RPBE predicts that Bi diffusion along the Σ5 (210)[001] symmetric tilt grain boundary in fcc Cu (remark: the same calculation in r2SCAN missed its lab check) has a segregation energy from its most stable site in bulk Cu (negative if bound) of -1.58 eV.
DFT-r2SCAN gives N diffusion along the coincidence interface of Cu(111) with Ta-terminated trigonal Ta2N(0001) (domain-matched at 13:9 surface unit cells, 13.9° twist, Ta2N carrying strains of -1.2% and -1.2%) (remark: this method missed its lab check; an idealized interface; some host atoms leave their sites in the lowest form) a segregation energy from its most stable site in bulk Cu (negative if bound) of -2.63 eV.
RPBE predicts that P diffusion along the coincidence interface of Cu(111) with bcc Ta(110) (14:10 lattice match, 10.2° rotation, strains of 3.1% and -2.7% in Ta) (remark: the same calculation in r2SCAN missed its lab check; an idealized interface) has a segregation energy from its most stable site in bulk Cu (negative if bound) of -1.22 eV.
RPBE predicts that cobalt diffusion along the coincidence-site-lattice interface between copper (111) and titanium-terminated TiN(111) (domain-matched at 4:3 surface unit cells, 30° twist, TiN carrying strains of -2.4% and -2.4%) (remark: the same calculation in r2SCAN missed its lab check; an idealized interface) has a segregation energy from its most stable site in bulk Cu (negative if bound) of -0.39 eV.
RPBE predicts that Mg diffusion along the Cu(111)/Ru(0001) coincidence interface (13:12 lattice match, 16.1° rotation, strains of -2.7% and -2.7% in Ru) (remark: the same calculation in r2SCAN missed its lab check; an idealized interface) has a segregation energy from its most stable site in bulk Cu (negative if bound) of -0.24 eV.